With PET-OMat-S (machine-learned potential), we obtain for TaNbN2 (space group Pmma) a polycrystalline shear modulus in the Voigt-Reuss-Hill approximation of 178.3 GPa, an E_VRH of 454.8 GPa, a Poisson's ratio (Hill) of 0.276, a longitudinal acoustic velocity (polycrystalline average) of 7.053 km s⁻¹, a transverse wave speed cT in a polycrystalline solid of 3.926 km s⁻¹ and an elastic-constant Debye temperature TD of 588.2 K.
Calculations on ZnHfN2 (space group I-42d) with PET-MAD-S 1.6 (machine-learned potential) yield a polycrystalline shear modulus in the Voigt-Reuss-Hill approximation of 54.15 GPa, an E_VRH of 144.8 GPa, an elastic stiffness c11 of 179.1 GPa, an elastic stiffness c12 of 128.2 GPa, an elastic stiffness c13 of 127.8 GPa and an elastic stiffness c33 of 215.9 GPa.
With LDA, we obtain for HfSeH2 (space group R3m) a polycrystalline shear modulus in the Voigt-Reuss-Hill approximation of 81.72 GPa, an E_VRH of 201.2 GPa, an elastic stiffness c11 of 258.5 GPa, an elastic stiffness c12 of 73.75 GPa and an elastic stiffness c13 of 43.58 GPa.
Calculations on Cd2PbSSeTe (space group I4mm) with PET-MAD-S 1.6 (machine-learned potential) yield a polycrystalline shear modulus in the Voigt-Reuss-Hill approximation of 22.21 GPa, an E_VRH of 57.62 GPa, an elastic stiffness c11 of 95.10 GPa, an elastic stiffness c12 of 45.12 GPa, an elastic stiffness c13 of 31.52 GPa and an elastic stiffness c33 of 50.16 GPa.